Simulation summary

crystal & space group & case & functional & result \\
\hline
Mg7SiN6 & Ibam & - & DFT (r2SCAN) & dω_max/dP 8.0 cm-1/GPa; Gruneisen parameter of the highest phonon mode 1.18; lowest mode gamma of vibrations at 50 cm-1 or higher 0.2; K_0 128 GPa \\
hexagonal Li₂O₂ & - & n-type carriers & HSE06 + SOC & peak relaxation-time-normalized power factor at 300 K 7.4 ×10¹⁰ W/(m K² s); peak relaxation-time-normalized power factor at 600 K 21 ×10¹⁰ W/(m K² s); peak relaxation-time-normalized power factor at 900 K 38 ×10¹⁰ W/(m K² s) \\
BaGeS₃ & P2₁/c & - & r2SCAN+rVV10 and r2SCAN & frequency ω of the strongest infrared-active mode 425 cm^-1; intensity of the strongest IR band 270 km/mol; IR intensity summed over all modes 1485 km/mol; highest LO frequency of the IR-active modes 451 cm^-1 \\
IrMnBa₂O₆ & Fm3̄m & - & r2SCAN+U & average on-site IFC (Ba) 98 N/m; average on-site IFC (Mn) 102 N/m; average on-site IFC (Ir) 579 N/m; average on-site IFC (O) 146 N/m \\